Crystal; Space group; Case; lab value; Theory; Remark; Result
NiZnAs; P-42m; (201) surface, no spin; -; r2SCAN; -; surface energy per unit area 0.8 J m-2
TiAuB; P-3m1; -; -; r2SCAN; -; ΔHf -0.7 eV per atom
HoAsO4; I4_1/a; (001) surface; -; r2SCAN+rVV10; 4f levels left out; "semilocal ionization energy 7.93 eV; E_vac − E_CBM (semilocal DFT) 3.09 eV"
Rb3Tl4I7; R3; H_i; -; r2SCAN, against HSE06's band edges; -; "donor ionisation energy (EC − ED) 2.05 eV; acceptor charge transition level referenced to the VBM 1.73 eV; depth ΔE of the deepest defect level from the closer of Ec and Ev 1.73 eV"
Cu15GaB16Se16S16; P1; -; -; r2SCANh; -; ΔHf -0.3 eV per atom
Hf2Zn2GeSi; I4mm; (114) surface; -; r2SCAN; -; surface energy per unit area 1.3 J m-2
NaSr4GeSe4; P-4; -; -; r2SCANh; -; volume per atom 30 A^3/atom
CuCo5Se8; F-43m; -; -; r2SCAN; -; ΔHf -0.4 eV per atom
SrPd7ClF15; R3; (02-21) surface; -; r2SCAN; may be polar; surface energy per unit area 0.6 J m-2
Rb2PaTaO6; Imma; -; -; derived from HSE06, and from the study of self-trapping (r2SCAN, with the carrier's self-interaction removed), with any spin-orbit correction; -; calculated self-trapped electron level above the VBM (any SOC correction included in the gap) 2.57 eV
B1 SrSe; -; non-spin-polarized; SrSe (NaCl type, Fm-3m): smallest direct gap = 4.47 eV (single crystal, 2 K, direct gap at X point); r2SCAN; -; calculated direct band gap 3.25 eV
Th2U2Hf5P10; P-1; -; -; r2SCAN; -; "calculated density 8.70 g/cc; formation energy with respect to competing phases 64 meV per atom; cohesive energy per atom 6.05 eV per atom; DOS at EF 0.39 per eV per atom"
Zn2PtRu3O12; Cmmm; -; -; r2SCAN; -; "maximum local magnetic moment 0.98 μ_B; magnetization 0.00 T; unsigned degree of spin polarisation at EF 0.00 %; energy of the lowest non-ferromagnetic order relative to the ferromagnetic state -13 meV per magnetic atom"
NaLi2Ba3Lu2YO9; C2221; (110) surface; -; r2SCAN+rVV10; about 1.3 eV less on a face of like energy; "semilocal ionization energy 3.24 eV; E_vac − E_CBM (semilocal DFT) -0.07 eV"
Na4P2Se6; P-1; -; -; HSE06; -; calculated energy gap 2.7 eV
Pb2O3; R-3; -; -; HSE06; -; net spin moment 0.0 μB per atom